DFT results

According to r2SCAN ΔSCF on HSE06 geometries, an O atom (bonded to 2 Si at 1.62 to 1.64 Å with an angle of 154°; 6.2 Å into the amorphous SiO2 from the interface) in a stack of amorphous SiO2 film on a β-Ga2O3(-201) substrate (remark: atoms' shifts narrowly missed their lab check; one small model of the interface; includes this model's interface dipole) has a core-level O 1s binding-energy shift (relative to the mean line inside the β-Ga2O3) of 1.61 eV.
At the r2SCAN+rVV10 level, the reaction O-H* + Hf(NMe2)4 → O-Hf(NMe2)3* + HNMe2 (Hf(NMe2)4 = tetrakis(dimethylamido)hafnium) at a full inhibitor layer of (dimethylamino)trimethylsilane (bound by SiMe3(NMe2) + H* → SiC3H9* + C2H7N; 3.4 per nm²), less one molecule per cell, on amorphous InGaZnO4 with 6.9 OH per nm² (1.16 nm² cell) (remark: one patch of a glass that a learned potential made; the slab has a lower form) shows a reacting H-N distance at the transition state of 1.31 Å, a reacting Hf-O distance at the transition state of 2.35 Å, a reacting O-H distance at the transition state of 1.17 Å and a reacting Hf-N distance at the transition state of 2.23 Å.
At the r2SCAN+rVV10 level, the etch step (*O)2Si(CH3)2 + HF(g) + NH3(g) → (*O)2SiF(CH3) + CH4(g) + NH3(g) (HF replacing CH3, with NH3 as the proton's relay) on a-SiO2 with a surface Si-CH3 concentration of 4.1 × 10¹⁴ cm⁻² (fourfold-coordinated Si, initially 1.64/1.65 Å from its O neighbors and 1.84/1.85 Å from its C neighbors, 1.84 Å bond dissociates, 1.45 nm² simulation cell) (remark: not checked against measurements; a better way to the gas may need less; may include the release of crowding strain; one patch of a glass that a learned potential made; one site of one small amorphous model) shows a desorption energy of both gaseous products of 0.43 eV.
According to r²SCAN, oxygen vacancy with 2 incorporated hydrogen atoms near the interface of amorphous Al2O3 on amorphous InGaZnO4 (1.5 Å deep in a-InGaZnO4, measured from interface 1) (remark: one site in one model; one charge is only metastable; the passivant doesn't stay bonded at the defect; includes a wider rearrangement of the stack; the same calculation in HSE06 missed its lab check) has a transition level above valence band of amorphous InGaZnO4 (+4/+3) of 2.83 eV.
According to rev-vdW-DF2//r2SCAN+rVV10, HfCl4 adsorbed on a full inhibitor layer of (dimethylamino)trimethylsilane (bound by SiMe3(NMe2) + H* → SiC3H9* + C2H7N; 2.7 per nm²), less one molecule per cell, on a-Al2O3 slab with 7.2 surface OH per nm² (supercell area of 1.11 nm²) (remark: not checked against measurements; one patch of a glass that a learned potential made; the slab has a lower form) has a molecular adsorption energy (negative if bound) of -1.58 eV.
At the optB88-vdW//rev-vdW-DF2 level, the reaction Al(N(CH3)2)3* + Ti(N(CH3)2)2Cl2* → Al(N(CH3)2)3Cl* + Ti(N(CH3)2)2Cl* on Al-terminated γ-TiAl(110) (remark: this method puts whole depositions too far uphill) shows a reaction energy (each species adsorbed separately) of 0.06 eV.
According to scalar-relativistic r2SCAN, the isolated neutral Be–Ga diatomic system (lowest electronic state found, head-on collision, vs. center-of-mass energy) (remark: not checked against measurements) has a distance of closest approach (at 1000 eV) of 0.3023 Å and a distance of closest approach (at 3000 eV) of 0.1835 Å.
According to HSE, oxygen vacancy near the a-HfO2/a-In2O3 interface (2.4 Å into the amorphous In2O3 from interface 1, total charge 0, reaction: the O vacancy + H2 → 2 H on its cations) (remark: one path at one site in one model; a route with other bond changes is lower; an end point may not be fully relaxed; may include a change elsewhere in the stack; not checked against measurements) has a reverse barrier of 0.91 eV.